Computed values

| Crystal | Symmetry | Case | Functional | Remark | Result |
|---|---|---|---|---|---|
| orthorhombic CoDy3O6 | Cmc21 | - | r2SCAN meta-GGA | - | wavenumber of the lowest optical phonon at the Γ point 75 cm-1 |
| triclinic As7S8Si8W | P1 | (01-1) slab | r²SCAN+rVV10 | may be polar | surface energy 0.25 J/m^2 |
| Y4PtS2 | Cmcm | - | r²SCAN+rVV10 | - | B0 85 GPa |
| cubic CaCu3O4 | Pm-3n | - | r²SCAN+U | - | magnetic moment per atom 0.00 Bohr magnetons per atom |